{"formula": "NiCoF6", "sg": "P21/c", "xc": "r2SCAN+U", "maximum atomic magnetic moment μ_max [μ_B]": 3.12, "magnetization [T]": 0.00, "energetic preference for ferromagnetism over the lowest-lying alternative ordering [meV per magnetic atom]": -19}